DFT results

Formula, System, Theory, Remark, Result
InGaZnO4 (R3m) with H on 2.78% of the O sites (1.4×10²¹ cm⁻³), "crystal with Ga and Zn in separate layers, periodic array of neutral dopants, site beside 1 Ga and 3 Zn, at the undoped r2SCAN lattice, site symmetry m, no spin-orbit coupling", HSE06 on r²SCAN geometries, not checked against measurements, shift of the valence band edge on doping (aligned at the host's cores) -0.114 eV; spectral weight kept by the valence band edge 74 %; share of the valence band edge on H 0.1 %; shift of the conduction band edge on doping (aligned at the host's cores) 0.031 eV; spectral weight kept by the conduction band edge 93 %; share of the conduction band edge on H 2.1 %
"SiGe:Sn (F-43m, N_Sn = 7.3×10²⁰ cm⁻³, 3.12% of Ge sites)", "ordered alloy, periodically repeated neutral dopants, lattice constants fixed at the undoped r2SCAN values, no SOC", LAK on r²SCAN geometries, not checked against measurements, shift of the valence band edge on doping (aligned at the host's cores) 0.026 eV; spectral weight kept by the valence band edge 99 %; share of the valence band edge on Sn 3.3 %; shift of the conduction band edge on doping (aligned at the host's cores) 0.002 eV; spectral weight kept by the conduction band edge 99 %; share of the conduction band edge on Sn 1.8 %